[HSE06 at r²SCAN's lattice] monoclinic HfO2 (P21/c), Sc on Hf's site next to Si on Hf's site, charge -1, C1 symmetry: average Si–O bond length over 3 bonds to the defect Si = 1.662 Å